First-principles data

CaTi4P6O24 (space group R-3), neutral Ti interstitial, 35-atom cell, from the pure elements by WC (remark: doubtful: it includes the strain energy of another functional's geometry) → formation energy E_f -0.39 eV
CuPt-type In0.5Ga0.5As, neutral As_Ga, 28-atom host supercell, chemical potentials taken from the elemental phases by LDA (remark: doubtful: it includes the strain energy of another functional's geometry) → formation energy E_f 1.66 eV
sodium perrhenate (space group C2/c, No. 15), neutral V_Na, 24-atom host supercell, chemical potentials taken from the elemental phases by r²SCAN → formation energy E_f 6.29 eV
alpha-Ga2O3 (space group R-3c), neutral Ga vacancy, 40-atom cell, O-rich by PBEsol → formation energy E_f 4.51 eV
WMo3N2 (space group Pmm2), neutral C interstitial, 24-atom cell, from the pure elements by MACE-MPA-0 (machine-learned potential) → formation energy E_f 0.18 eV
rock-salt cesium fluoride (space group Fm-3m, No. 225), neutral H_i, supercell of 32 atoms, under fluorine-rich conditions by SevenNet-0+D3(BJ) (machine-learned potential) (remark: doubtful: the cell's symmetry or starting geometry may have kept it from a lower structure) → formation energy E_f 0.15 eV
RuPtGeSi (space group P21), neutral Si vacancy, 32-atom cell, from the pure elements by AM05 (remark: doubtful: it includes the strain energy of another functional's geometry) → formation energy E_f 2.11 eV
MoRu2Ir2Al4 (space group P3m1, No. 156), neutral Ru_Ir (next to 7 Al and 1 Ru), 36-atom host supercell, chemical potentials taken from the elemental phases by MS2 (remark: doubtful: it includes the strain energy of another functional's geometry) → formation energy E_f 1.14 eV
TaNbO5 (space group P2/m, No. 10), neutral V_Nb, 28-atom host supercell, chemical potentials taken from the elemental phases by SevenNet-0 (machine-learned potential) → formation energy E_f 16.74 eV
tungsten trioxide (space group Pm-3m, No. 221), neutral V_O, supercell of 32 atoms, under tungsten-rich conditions by PBE (remark: doubtful: it includes the strain energy of another functional's geometry) → formation energy E_f 0.53 eV
SnGe3Si2N8 (space group Pm, No. 6), neutral Si_i, 28-atom host supercell, chemical potentials taken from the elemental phases by PBE (remark: doubtful: it includes the strain energy of another functional's geometry) → formation energy E_f 2.66 eV
NbTi3O8 (space group Cmmm, No. 65), neutral V_Ti (site 2 of 2), 24-atom host supercell, chemical potentials taken from the elemental phases by r²SCAN → formation energy E_f 10.12 eV
Ti2TaNbSi8 (space group Cm, No. 8), neutral V_Si (site 5 of 6), 24-atom host supercell, chemical potentials taken from the elemental phases by PBEsol → formation energy E_f 0.02 eV
Ga2PSb (space group P-4m2), neutral Sb vacancy, under +1% of biaxial strain in the (001) plane, 32-atom cell, from the pure elements by PET-OMAD-S (machine-learned potential) → formation energy E_f 2.04 eV
CaLaSn (space group P6_3/mmc, No. 194), neutral Sn_Ca, 36-atom host supercell, chemical potentials taken from the elemental phases by PBE → formation energy E_f 0.16 eV
ZrSnS3Se (space group P3m1), neutral S vacancy (site 3 of 3), 24-atom cell, from the pure elements by PET-OMat-S+D3(BJ) (machine-learned potential) → formation energy E_f 1.87 eV
VTaC2 (space group P4/mmm), neutral C vacancy (next to 4 Ta and 2 V), 32-atom cell, from the pure elements by PBEsol (remark: doubtful: it includes the strain energy of another functional's geometry) → formation energy E_f 0.58 eV
ZrNb3C4 (space group R-3m, No. 166), neutral V_Nb (site 1 of 2), 32-atom host supercell, chemical potentials taken from the elemental phases by r²SCAN → formation energy E_f 5.87 eV
orthorhombic iron disulfide, neutral V_Fe, supercell of 24 atoms, under iron-rich conditions by PBEsol → formation energy E_f 3.35 eV
enargite-type copper thiophosphate, neutral P_i, 32-atom host supercell, chemical potentials taken from the elemental phases by PET-OMat-S (machine-learned potential) → formation energy E_f 1.93 eV
tantalum pentoxide (space group Cmmm, No. 65), neutral Cu_i, +1.5% biaxial (001) strain, 42-atom supercell, Ta-rich conditions by LDA (remark: doubtful: it includes the strain energy of another functional's geometry) → formation energy E_f 1.68 eV
Ga8PAs6Sb (space group Pmm2), neutral P-on-As antisite (site 3 of 3), 32-atom cell, from the pure elements by PBE+D4 (remark: doubtful: it includes the strain energy of another functional's geometry) → formation energy E_f -0.16 eV
ordered Hf0.25Zr0.75O2 (space group Amm2, No. 38), neutral V_O (site 6 of 6), 24-atom host supercell, chemical potentials taken from the elemental phases by MACE-MPA-0 (machine-learned potential) → formation energy E_f 6.02 eV
TiNbCuAl5 (space group P4/mmm), neutral Al-on-Ti antisite, 32-atom cell, from the pure elements by r²SCAN → formation energy E_f 0.62 eV
Si2GeO6 (space group C2), neutral Si-on-Ge antisite, 36-atom cell, from the pure elements by MACE-MPA-0 (machine-learned potential) → formation energy E_f -3.56 eV
Cd3ZnS3Se (space group Ima2, No. 46), neutral V_S (site 2 of 2), 32-atom host supercell, chemical potentials taken from the elemental phases by PBEsol → formation energy E_f 2.77 eV
InAlAsSb (space group R3m, No. 160), neutral H_i, 28-atom host supercell, chemical potentials taken from the elemental phases by r²SCAN (remark: doubtful: it includes the strain energy of another functional's geometry) → formation energy E_f 0.72 eV
InGa2As3 (space group P3m1, No. 156), neutral V_Ga (site 1 of 4), 36-atom host supercell, chemical potentials taken from the elemental phases by r²SCAN → formation energy E_f 3.63 eV
anti-NiAs-type niobium nitride, neutral V_N, supercell of 36 atoms, under nitrogen-rich conditions by PET-MAD-S 1.6 (machine-learned potential) → formation energy E_f 1.92 eV
Ti4NbReIr2 (space group R-3m, No. 166), neutral Re_Ir, 32-atom host supercell, chemical potentials taken from the elemental phases by PET-MAD-S 1.6 (machine-learned potential) → formation energy E_f 1.23 eV
SrZn13 (space group Fm-3c, No. 226), neutral V_Zn (12-fold site), supercell of 28 atoms, under zinc-rich conditions by PW91 (remark: doubtful: it includes the strain energy of another functional's geometry) → formation energy E_f -0.39 eV
zinc-blende indium arsenide, neutral V_As, supercell of 32 atoms, under indium-rich conditions by PET-OMat-S+D3(BJ) (machine-learned potential) → formation energy E_f 1.86 eV